Formula & Symmetry & Method & net spin moment [μB per atom] \\
\hline
α-WO3 & P4/nmm, no. 129 & r2SCAN & 0.0 \\
TiIn2O5 & Pnma, no. 62 & r2SCAN & 0.0 \\
Ni5Mn & C2/m, no. 12 & r2SCAN & 1.2 \\
Cs6Ni5F16 & Cmce & r2SCAN+U & 0.0 \\
Fe4Ta4Si7 & I4/mmm, no. 139 & r2SCAN & 0.0 \\
Ca2RhIrO6 & C2/m & r2SCAN & 0.0 \\
CoNbB2 & Pnma, no. 62 & PBEsol & 0.0 \\
Au17Ba2 & R-3m, no. 166 & r2SCAN & 0.0 \\
FeBa2O4 & P2_1/c, no. 14 & r2SCAN & 0.0 \\
K2GeOS2 & P-1 & r2SCAN & 0.0 \\
SiAsSe & C2/m & r2SCAN+rVV10 & 0.0 \\
Cu4KAs2 & R-3m, no. 166 & r2SCAN & 0.0 \\